First-principles data

r²SCAN+rVV10 gives α-Ta5Si3 in I4/mcm an E_f of -0.63 eV per atom. Measurements on it find a formation enthalpy of -76 kcal/mol (298 K).